Calculated properties

crystal; space group; functional; V/N [Å3/atom]
Rb2SF6; Pc; r²SCAN; 18.6
pseudobrookite CoTi2O5; -; r2SCAN+rVV10; 11.3
La2Si2Te; R-3m; r²SCAN; 26.6
Rb3NiF6; I4/m; r2SCAN+U; 17.6
LaNi2BP2; I4/mmm; r²SCAN; 14.7
Ca2FeO4; P2_1/c; r2SCAN+U; 12.1
CrFeBe4; P-3m1; r²SCAN; 9.0
Ni3Be2Zn3; P4/mmm; r²SCAN; 10.8
Zr3O4S2; P-3m1; r²SCAN; 15.4
IrVO4; Pc; r²SCAN; 10.2
SrLu2ZnO5; I4/mcm; r²SCAN; 12.5
Na4SnS4; P-42_1c; GGA-PBE; 24.6